Calculated properties

At the r2SCAN on r2SCAN+rVV10 geometries level, a free-standing (112) film of 8 cation layers cut from tetragonal (P42/nmc) HfO2 (indexed on a 3.6 × 3.6 × 5.2 Å cell, in-plane lattice relaxed, with areas as cut, bare) (remark: not checked against measurements) shows an energy of the crystal that it was cut from relative to the bulk monoclinic (P21/c) phase of 147.5 meV per cation.
At the one-shot HSE06 on r2SCAN+rVV10 orbitals and geometries level, an unsupported (100) nanosheet comprising 2 cationic layers of orthorhombic Pbcn-ZrO2 (5.0 x 5.6 x 5.2 Å reference cell for hkl, uncovered surfaces) (remark: not checked against measurements) shows an energy of the crystal that it was cut from relative to the bulk monoclinic (P21/c) phase of 108.6 meV per cation.
According to r2SCAN+rVV10, a vacuum-separated Hf0.5Zr0.5O2 (001) slab containing 3 cation planes and constructed from the non-centrosymmetric orthorhombic structure (space group Pca2_1) (polar axis c, Hf and Zr in alternate planes, 1×2 cell, with 1 × (O²⁻ added on the positive face and O²⁻ taken off on the negative face) per 53 Å² cell, faces named by its polarization as cut) (remark: not checked against measurements) has an energy of the crystal that it was cut from relative to the bulk monoclinic (P21/c) phase of 39.3 meV per cation.